| Formula | Space group | Theory | Result |
|---|---|---|---|
| PbFe(TeO3)2 | C2/c | r2SCAN+U+rVV10 | size of the spin moment per iron atom with spin-orbit interaction included 3.32 μ_B; net spin moment with SOC 4.00 μB per formula unit |
| Eu3CmV4O16 | C222 | DFT (r2SCAN) | size of the spin moment per europium atom with spin-orbit interaction included 5.93 μ_B; absolute local spin moment on curium including SOC 6.16 μ_B; net spin moment with SOC 24.75 μB per formula unit |
| monoclinic IrLa4O7 | C2/m, #12 | DFT (r2SCAN) | size of the spin moment per iridium atom with spin-orbit interaction included 0.12 μ_B; net spin moment with SOC 0.25 μB per formula unit |
| HfCoGe | Pnma | DFT (r2SCAN) | size of the spin moment per cobalt atom with spin-orbit interaction included 1.00 μ_B; net spin moment with SOC 0.92 μB per formula unit |
| tetragonal PdTlLiF6 | P4_2nm, #102 | DFT (r2SCAN) | size of the spin moment per palladium atom with spin-orbit interaction included 1.41 μ_B |
| orthorhombic Nb2YbLi2O7 | Imm2, #44 | DFT (r2SCAN) | size of the spin moment per ytterbium atom with spin-orbit interaction included 0.19 μ_B; net spin moment with SOC 0.17 μB per formula unit |
| triclinic AgBi6O20As4 | P-1, #2 | DFT (r2SCAN) | size of the spin moment per silver atom with spin-orbit interaction included 0.46 μ_B; net spin moment with SOC 0.99 μB per formula unit |
| tetragonal Pd2CoHf | P4/mmm, #123 | DFT (r2SCAN) | size of the spin moment per cobalt atom with spin-orbit interaction included 1.40 μ_B |
| orthorhombic InEuNa2Sb2 | Pmc2_1, #26 | r2SCAN+rVV10 | size of the spin moment per europium atom with spin-orbit interaction included 6.85 μ_B |
| orthorhombic Pt6MnMg5 | Immm, #71 | DFT (r2SCAN) | size of the spin moment per manganese atom with spin-orbit interaction included 4.10 μ_B |
| cubic AlFeMnTa | F-43m, #216 | DFT (r2SCAN) | size of the spin moment per tantalum atom with spin-orbit interaction included 0.56 μ_B; size of the spin moment per manganese atom with spin-orbit interaction included 3.31 μ_B; size of the spin moment per iron atom with spin-orbit interaction included 2.53 μ_B; net spin moment with SOC 4.89 μB per formula unit |
| hexagonal Fe3Hf2Si | P6_3/mmc, #194 | DFT (r2SCAN) | size of the spin moment per hafnium atom with spin-orbit interaction included 0.45 μ_B; size of the spin moment per iron atom with spin-orbit interaction included 2.08 μ_B; net spin moment with SOC 4.39 μB per formula unit |